compound; space group; system; method; remark; result
(11-20)-oriented HfMoN2 surface; #187; 5.5 Å film; LDA; -; work function 3.9 eV
LaBiO2I2; #99; -; SevenNet-0+D3(BJ) (machine-learned potential); without LO-TO splitting; top optical phonon 422 cm⁻¹